Simulation summary

N2 Zr3 in No. 167
functional: GAM
computed Eg: 0.00 eV

Hf1 Mg1 Zn2 in No. 225
functional: HSE12
computed Eg: 0.00 eV

Co1 Fe1 Mn1 Sn1 in No. 47, on the lattice of MnCoRuSn
functional: WC
computed Eg: 0.00 eV

As7 B1 Ga6 in No. 160, on the lattice of Al6BAs7
functional: DFT-LDA
computed Eg: 0.00 eV

Al2 As1 B4 N5 in No. 146
functional: N12
computed Eg: 3.34 eV

β-YAl3
functional: HISS
computed Eg: 0.00 eV

Nb1 Sb4 in No. 15
functional: GGA-PBEsol
computed Eg: 0.00 eV

Br4 K1 Pd1 Rb1 in No. 47, at 1.5 GPa
functional: r²SCANh
computed Eg: 2.26 eV